Computed values

monoclinic GePb3 (space group P2/m, monoclinic)
functional: PET-OMAD-S (machine-learned potential)
bulk modulus: 38 GPa